{"compound": "Al7NP6", "space_group": "R3m, rhombohedral", "method": "DFT-r2SCAN", "hole effective mass mh* harmonically averaged over directions [m_e]": 0.444}